DFT results

| formula | space group | case | theory | remark | result |
|---|---|---|---|---|---|
| TaC(001)/m-HfO₂(001)/TaC(001) MIM structure | - | Ta atom (bonded to 5 C at 2.14 to 2.33 Å; 2.2 Å from the defect's centre; in the electrode's outer plane) at an O vacancy (2.1 Å into the monoclinic HfO2(001) from the electrode's outer plane) in a stack | LAK ΔSCF on r²SCAN geometries | atoms' shifts narrowly missed their lab check; one small model of the interface; the stack has a lower, rebuilt form; atoms move off their sites | core-level Ta 4f binding-energy shift (relative to the same atom without the defect) -0.09 eV |
| monoclinic HfO2 | P21/c | Sc on Hf's site next to Ta on Hf's site, charge 0, atom: Ta with 7 O at 1.93 to 2.22 Å, part of the defect | r²SCAN ΔSCF | such values missed their lab check, which had only other elements; the frozen core may make Ta's shifts 10 to 20% too large | core-level Ta 4f binding-energy shift (relative to Ta on Hf's site at charge +1) -0.28 eV; initial-state part of the Ta 4f shift (relative to Ta on Hf's site at charge +1) -0.29 eV; final-state (screening) part of the Ta 4f shift (relative to Ta on Hf's site at charge +1) 0.01 eV |